DFT results

Q: What does SevenNet-l3i5+D3(BJ) (machine-learned potential) give for MgSnO2 (Imma) (+1.5% uniaxial strain along [010])?
A: The energy relative to the unstrained structure is 2.046 meV atom⁻¹ and the σ_uniaxial (tensile > 0) is 2.632 GPa.